Simulation summary

Experiment gives BaTiO3 (cubic, Pm-3m) at ambient pressure a density of 6.02 g/cm³. Experiment gives BaTiO3 (perovskite (E2_1), Pm-3m) at ambient pressure a = 3.98 Å (indexed as cubic perovskite type). With PBE, we obtain for cubic BaTiO3 (Pm-3m) (at 4 GPa) a lattice constant a of 4.002 Å, a density of 6.043 g/cm³, a mean distance to the nearest neighbour of 2.167 Å and a shortest distance from Ti to another atom of 2.001 Å.
Calculations on CoGe4Ni2Ru (Pm, #6) with r²SCAN yield an energy of formation of -0.22 eV per atom.
Calculations on As2S2SnTe2 (I-4m2, #119) (on the lattice of SnSb2S2Te2) with AM05 yield a density of states within about 0.2 eV of the Fermi level of 0.634 states/eV per atom.
Calculations on Au4Cd6Rb (P-6m2, #187) with PBEsol+D3 (remark: doubtful: it includes the strain energy of another functional's geometry) yield an energy of formation of -0.18 eV per atom.
With HSE06@PBE, we obtain for O4SiSn (F222, #22) (-3% biaxial strain in the (001) plane, other dimensions held) a computed band gap of 4.22 eV.
With HSE06, we obtain for PZT 50/50 (P4mm, #99) (+1.6% uniaxial strain along [100]) a computed smallest direct gap of 4.075 eV.
Calculations on In2Ga2P3Bi (Cm) with PBE yield a volume of 26.6 Å³ per atom.
Calculations on AlAsBN (R3m, #160) with RPBE+D3 yield a hole mass (harmonic mean over directions) of 0.308 m_e.
Calculations on a sheet of MoReS4 (-0.8% biaxial strain in its plane) with PBE yield a mean distance to the nearest neighbour of 2.395 Å, a height between the outermost atoms of 3.298 Å, a shortest distance from Mo to its first shell of neighbours of 2.407 Å and a longest distance from Mo to its first shell of neighbours of 2.460 Å.
With MS2, we obtain for BiNbO6Sr2 (Pmm2, #25) (on the lattice of Ba2BiNbO6) (remark: doubtful) a hole mass (harmonic mean over directions) of 1.032 m_e.
Calculations on Al2B2Se7Sr (R32, #155) with PBEsol yield a volume of 30.6 Å³ per atom.
Calculations on zirconium titanate (P21/m, #11) (at 2.5 GPa) with PBE yield a volume of 10.9 Å³ per atom.
Calculations on ScGe2SbS5 (P3m1) with GLLB-SC yield a mean electron mass of 0.75 electron masses.
With PBE, we obtain for CdMgS2 (R-3m, #166) (at 8 GPa) a volume of 17.7 Å³ per atom.
With rev-vdW-DF2, we obtain for Ge2Sc2Te5 (P-3m1, #164) (at 4 GPa) a change in volume of -8.079 %.
Calculations on Sr2ZrRuO6 (I4/m) with optB88-vdW (remark: doubtful: it includes the strain energy of another functional's geometry) yield an energy of formation of -2.95 eV per atom.
With PBE, we obtain for Nb5MoN6 (Amm2) (-1% uniaxial strain along [010]) a volume of 10.6 Å³ per atom.
With SevenNet-l3i5+D3(BJ) (machine-learned potential), we obtain for Se8Sn3Zr (P-3m1, #164) (+3% uniaxial strain along [1-100]) a volume of 26.1 Å³ per atom.
With EAM (force field), we obtain for CoFeNi (I4mm, #107) a lowest optical phonon at the zone centre (negative if imaginary) of 231.3 cm⁻¹.
In the lab, unstrained SiC (phase not stated) shows a hole mass of 1 m_e (mean value). With PBE, we obtain for 10H-silicon carbide (P3m1, #156) (+2% uniaxial strain along [1-100]) a hole mass (harmonic mean over directions) of 0.640 m_e, an energy relative to the unstrained cell of 5.855 meV/atom and a uniaxial stress, positive in tension of 8.958 GPa.
With HSE06, we obtain for BaO9Sn3Sr2 (P-3m1, #164) a computed smallest direct gap of 2.699 eV.
Calculations on CrFeNi2P2 (P-62m) with PBE yield a density of states within about 0.4 eV of the Fermi level of 0.777 states/eV per atom, a spin polarisation near the Fermi level of -19.86 % and a largest spin moment on one atom of 1.741 μB.
With PET-MAD-S 1.6 (machine-learned potential), we obtain for O10Ta3V (Pm, #6) (-0.75% biaxial strain in the (100) plane) an energy relative to the unstrained cell of 1.979 meV/atom and a mean in-plane stress, positive in tension of -3.114 GPa.
Calculations on MoSi4V (C2/m, #12) with AM05 yield a density of states within about 0.2 eV of the Fermi level of 0.351 states/eV per atom.